DFT results

rhombohedral ordered Cd₀.₂Hg₀.₂Zn₀.₆Te (R3m) by DFT (PBEsol) -> elastic stiffness coefficient c13 29.49 GPa, elastic stiffness coefficient c33 85.05 GPa, elastic stiffness coefficient c44 16.27 GPa, isotropic Poisson ratio (VRH) 0.320, polycrystalline longitudinal elastic wave velocity v_l 3.363 km s⁻¹, S-wave velocity of the polycrystalline material 1.730 km s⁻¹